Simulation summary

TiSi in No. 62, vacant Si site (Va_Si)
functional: DFT-r2SCAN
remark: not checked against measurements; uses lower magnetic states in which it wasn't relaxed
migration volume along a: 7.8 Å3
effective attempt frequency ν* from the Vineyard formula, a direction: 18 THz
magnitude of the imaginary frequency at the saddle point for migration along a: 4.6 THz

SiClF₂* → SiF₂* + Cl* on the Si-terminated CoSi₂(111) surface
functional: r²SCAN+rVV10//rev-vdW-DF2
remark: the same calculation in rev-vdW-DF2 missed its lab check
energy barrier for the surface reaction from the adsorbed initial state: 0.37 eV

exit-channel complex of the gas-phase MoF₅ + CH₃ → MoF₄ + CH₃F abstraction, total spin 1
functional: ωB97X-D3(BJ)
S − ΣS(free reactants) at 298 K, 1 bar: -126.4 J/(mol K)
sum of Hirshfeld charges on the atoms of the first reactant: -0.24 e
integrated spin density on the atoms of reactant 1: 1.99

gaseous SiMe2(vinyl), name: dimethyl(vinyl)silicon
functional: binary-encounter-Bethe (BEB) theory on Hartree-Fock orbitals with an ωB97M-V threshold
remark: not checked against measurements
total EI cross section (50 eV): 13.7 Å²
total EI cross section (70 eV): 14.3 Å²
total EI cross section (100 eV): 13.6 Å²
total EI cross section (200 eV): 10.5 Å²
total EI cross section (500 eV): 6.02 Å²
total EI cross section (1000 eV): 3.62 Å²

oxygen vacancy in amorphous Ga–Zn–O (Ga:Zn = 1:2), S4 (156-atom structural model)
functional: DD-PBE0
remark: a learned potential made the glass; not checked against measurements; the highest saddle's energy is only estimated
effective long-range hopping barrier with the deepest site as energy zero, charge +2: 1.91 eV

reaction Al(CH3)(Cp)* → Al(CH3)* + (Cp)* on Al/Ni-terminated NiAl(110)
functional: r²SCAN+rVV10//rev-vdW-DF2
remark: this method puts whole depositions too far uphill
reaction energy E_rxn, non-interacting separate adsorbates: -0.38 eV

SiMe4 adsorbed on bare Cu2O(111), molecular adsorption, coverage 0.81 nm⁻²
functional: HSE06-D3//r²SCAN+rVV10
remark: not checked against measurements
E_ad (negative values indicate attraction to the surface): -1.01 eV

gaseous SnEt3Cl⁻, doublet, anion of: chlorotriethyltin
functional: ωB97X-D3(BJ)
Sn partial atomic charge (Hirshfeld): 0.27 e
least positive Hirshfeld charge on one ethyl ligand: -0.27 e
most positive Hirshfeld charge on one ethyl ligand: -0.24 e
Cl partial atomic charge (Hirshfeld): -0.50 e
Hirshfeld atomic spin population of tin: 0.56
lowest Hirshfeld spin population on one ethyl ligand: 0.04